DFT results

Within r2SCAN meta-GGA, C4GaV8 (114) [C2/m, monoclinic] (outermost layer C4GaV8, subsurface C4GaV8) is found to have a work function φ of 3.84 eV.
Co4Ga3Ge (100) [P4/mmm, tetragonal] (outermost layer a half-occupied layer of Co, subsurface Ga3Ge) was studied in r2SCAN meta-GGA, where its work function φ equals 4.37 eV.
Within r2SCAN meta-GGA, MnNi4 (110) [I4/m, tetragonal] (outermost layer Ni, subsurface Ni, Ni and Ni) is found to have a work function φ of 4.32 eV.
Al12Co7 (010) [P-1, triclinic] (outermost layer Al, subsurface Al and Co) was studied in r2SCAN meta-GGA, where its work function φ equals 4.51 eV.